Pb6S5 (C2/m, monoclinic) by G0W0@HSE06 with spin-orbit coupling => E_inv (G0W0, negative for inverted bands) -0.13 eV, class margin from G₀W₀ quasiparticle energies 0.07 eV
Te3Y2 (P-4m2, tetragonal) by G0W0@HSE06 with spin-orbit coupling => E_inv (G0W0, negative for inverted bands) 0.90 eV, class margin from G₀W₀ quasiparticle energies 0.90 eV
AlBa2LiSi2 (Ibam, orthorhombic) by G0W0@HSE06 with spin-orbit coupling => E_inv (G0W0, negative for inverted bands) -0.24 eV, class margin from G₀W₀ quasiparticle energies 0.24 eV
CaGe2S2 (R-3m, rhombohedral) by G0W0@HSE06 with spin-orbit coupling => E_inv (G0W0, negative for inverted bands) 0.48 eV, class margin from G₀W₀ quasiparticle energies 0.48 eV